{"formula": "SnPd6La2", "sg": "P-3m1, No. 164", "case": "(10-11) facet, thickness t = 15.4 Å", "xc": "mBEEF", "E_vac − E_F [eV]": 2.90}